Calculated properties

elemental silicon (Si), defect pair of Na in an interstitial position and substitutional Al, charge 0, atom: Na with 1 Al at 2.53 Å and 9 Si at 2.53 to 2.79 Å, part of the defect
functional: HSE06 ΔSCF on r²SCAN geometries
remark: such values missed their lab check, which had only other elements; one k-point can split like atoms by about 0.3 eV
Na 1s core-level shift with respect to the sodium interstitial in the +1 charge state: -0.50 eV